compound & space group & system & theory & remark & incompressibility [GPa] & observed \\
\hline
BaAgBi & #194 & - & MACE-MPA-0 (machine-learned potential) & - & 29 & - \\
LaCoAl6 & P4/mmm & on the lattice of LaCoGa6 & r²SCAN & - & 105 & - \\
Sn3F8 & #14 & - & r2SCAN+rVV10 & - & 32 & - \\
VCoGe2 & P4/nmm & - & SevenNet-0 (machine-learned potential) & doubtful: it relaxed to a cell whose proportions differ from the given one's by over 8% & 135 & - \\
In3PAs2 & #6 & Pm order with 44% unlike pairs & PET-OMat-S (machine-learned potential) & - & 51 & - \\
Mo4CoNi3Si4 & #6 & - & MACE-MPA-0 (machine-learned potential) & - & 242 & - \\
Zr6AuBi2 & #189 & - & SevenNet-0 (machine-learned potential) & - & 95 & - \\
RuCu3Al4 & P4/mmm & - & HSE06 & - & 143 & - \\
YbZn2P2 & #164 & - & PBEsol & - & 80 & - \\
Mg3Hg2S4Se & I-4m2 & - & PET-OMat-S (machine-learned potential) & - & 51 & - \\
Sc6Cu2Ga3Sn & I4mm & - & MACE-MPA-0 (machine-learned potential) & - & 75 & - \\
SrSnV2O8 & #164 & - & PET-MAD-S 1.6+D3(BJ) (machine-learned potential) & - & 76 & - \\
Ti4AuZn3 & P4/mmm & - & PBEsol & - & 130 & - \\
CsTl2NbTe4 & I-42m & - & PET-OMAD-S (machine-learned potential) & - & 16 & - \\
cubic CaSiO3 perovskite & #221 & - & GAM & - & 208 & bulk modulus 232 GPa (perovskite, X-ray diffraction compression) \\
V3PdN & Pm-3m & - & BEEF-vdW & - & 223 & - \\